At the PET-OMat-S (machine-learned potential) level, 4H-germanium in P6₃/mmc, No. 194 (ε_[112̄0] = -1.6%, uniaxial) shows a ΔE vs. the undeformed cell of 2.184 meV/atom and a uniaxial stress (+ tensile, − compressive) of -1.804 GPa.
At the PBEsol+D3 level, Cd₂B in P3̄m1, No. 164 (remark: doubtful: it includes the strain energy of another functional's geometry) shows a formation enthalpy of 0.26 eV atom⁻¹.
According to r²SCAN+rVV10, cesium hexabromozirconate in P3̄m1, No. 164 (remark: doubtful) has a mh* (harmonic average over directions) of 1.335 mₑ.
At the HISS level, LiPbCl₃ in Pm, No. 6 shows a computed VBM–CBM gap of 5.03 eV.
According to r²SCAN, SrAl2Te4 in P4/nbm (-3% biaxial strain in the (110) plane) has a ΔE vs. the undeformed cell of 13.37 meV/atom and a mean in-plane normal stress in the tension-positive convention of -2.214 GPa.
At the PBE0 level, AlB₂N₃ in Cm, No. 8 (ε_[100] = -3%, uniaxial) shows a computed VBM–CBM gap of 4.69 eV.
At the r²SCAN level, BeCd3Se4 in I-42m (remark: without LO-TO splitting) shows a top zone-centre optical mode of 442 1/cm.
According to PET-OMAD-S (machine-learned potential), Ba₃GeN in Pm3̄m, No. 221 has a bulk modulus B0 of 34 GPa.